A neutral Co antisite on the Mo site (site 1 of 2) in monoclinic MoRuRhCo [Pm, no. 6] (32-atom host supercell, chemical potentials taken from the elemental phases) was studied in vdW-DF2 (remark: doubtful: it includes the strain energy of another functional's geometry), where its formation energy equals 0.63 eV.
Within GGA-PBEsol, trigonal K₂AgVCl₆ [P-3m1, no. 164] is found to have a volume of 26.3 Å³/atom.